compound & case & method & remark & result \\
\hline
interstitial O near the interface of Si2N2O on Si(001) & 0.3 Å into the Si from interface 2, bonded to 2 Si at charge 0, bonded to 2 Si at charge -2 & HSE06 & one site in one model; its rebonding leaves an atom further out short of a bond; the defect moves or rebonds away from this site & net spin moment of the cell at charge -1 1 μ_B; shortest interatomic distance from the O atom to a bonded neighbour, Si, charge state -1 1.619 angstrom; IAO charge of the O atom, charge state -1 -0.90 e; highest Hirshfeld atomic spin density, on Si, q = -1 0.42 μ_B \\
reactant complex of the gas-phase protolysis Ir(CH2CHCHCH2)Cp + HCOOH → Ir(CH2CHCHCH2)(HCOO) + CpH & total electron spin 0 & ωB97X-D3(BJ) & - & d(H–C) for the bond formed by the reaction 2.66 angstrom; H-C MBO (bond formed on reaction) 0.03 \\